hybrid DFT (HSE06) predicts that NaInUCl6 in P-31c has a sizes of the largest moments within atomic spheres (U) of 1.88 μB.